{"formula": "phenacite-type germanium nitride", "xc": "r²SCAN", "theoretical band gap [eV]": 2.51}